Crystal & Space group & System & Functional & Remark & Maximum power factor per unit relaxation time (PF/τ) at 300 K [×10¹⁰ W/(m K² s)] & Maximum power factor per unit relaxation time (PF/τ) at 600 K [×10¹⁰ W/(m K² s)] & Maximum power factor per unit relaxation time (PF/τ) at 900 K [×10¹⁰ W/(m K² s)] \\
\hline
Cu₃Mg₂SbO₆ & R3̄c & hole transport & r2SCAN+SOC & The undoped crystal's own electrons and holes change the coefficient by 10 μV/K or more up to 10¹⁸ per cm³ at 900 K, and the second set's often at heavier doping and lower temperature too. Those values hang on the gap, and on giving electrons and holes the same relaxation time. r2SCAN usually makes a gap too narrow. HSE06 gives these bands a gap of 2.50 eV & 38 & 62 & 72 \\